trigonal CoZnTeO6 [P-31c]; r2SCAN+U; incompressibility 155 GPa
orthorhombic PuMnRa2O6 [Fmmm]; HSE06; calculated Eg^dir 2.89 eV
Fe13Ga3 [Amm2]; r2SCAN; elastic stiffness C11 294 GPa; elastic stiffness C12 146 GPa; elastic stiffness C13 25.4 GPa; elastic stiffness C22 199 GPa; elastic stiffness C23 143 GPa; elastic stiffness C33 279 GPa
triclinic K2Sb2Se3S [P1]; r2SCAN+rVV10; pressure derivative of the band gap -128 meV/GPa; calculated derivative of the band gap with respect to ln V 2.26 eV; calculated V(∂Eg^dir/∂V) 2.59 eV; K 17.7 GPa
tetragonal SnBa2Te2F2 [P-4m2]; r2SCAN+rVV10; m* of holes parallel to the (001) plane 0.70 m_0; hole effective mass along the c axis 7.7 m_0
cubic SnInSr2 [Fm-3m]; r2SCAN; density of states at the Fermi level with spin-orbit coupling 0.63 per eV per atom
hexagonal Sn3NiY3Ge2 [P-62m]; r2SCAN; imaginary part of the interband dielectric function at 0.5 eV 96; imaginary part of the interband dielectric function at 0.75 eV 39; imaginary part of the interband dielectric function at 1 eV 32; imaginary part of the interband dielectric function at 1.25 eV 22; imaginary part of the interband dielectric function at 1.5 eV 25; imaginary part of the interband dielectric function at 2 eV 21
tetragonal Os2SrF11 [I4/mcm]; r2SCAN; mean atomic volume 16 Å^3/atom
hexagonal KAs4O6At [P6/mmm]; r2SCAN+rVV10; mean K Bader volume 20.7 Å³; mean As Bader volume 15.8 Å³; mean O Bader volume 15.3 Å³; mean At Bader volume 45.1 Å³
tetragonal Zn5Cu2Ir [I4/mmm]; r2SCAN; 5d-projected electron count per Ir site in the occupied bands 8.6; DOS-weighted average of E − EF over occupied Ir 5d states -2.77 eV; 3d-projected electron count per Cu site in the occupied bands 9.8; DOS-weighted average of E − EF over occupied Cu 3d states -3.49 eV; 3d-projected electron count per Zn site in the occupied bands 10; DOS-weighted average of E − EF over occupied Zn 3d states -7.80 eV
HfNbCoSi2 [C2/m]; r2SCAN; Co-site μ_spin magnitude (incl. SOC) 0.79 Bohr magnetons
orthorhombic AgSrSi2 [Cmcm]; r2SCAN; mean Sr Bader volume 18.5 Å³; mean Ag Bader volume 20.7 Å³; mean Si Bader volume 22.8 Å³
Ba6AuIn2 [P21/c]; r2SCAN; Ba–Au nearest-neighbor distance 3.23 Å; Ba–In nearest-neighbor distance 3.56 Å
triclinic V4RhS8 [P-1]; r2SCAN; Fermi-level density of states 0.15 per eV per atom
orthorhombic YTeBr [Pmmn]; r2SCAN + spin-orbit coupling; Eg (r2SCAN+SOC) 1.50 eV
Rb3MgCd2Br9 [P-3m1]; r2SCAN+rVV10; m* of holes parallel to the (001) plane 1.6 m_0; hole effective mass along the c axis 1.7 m_0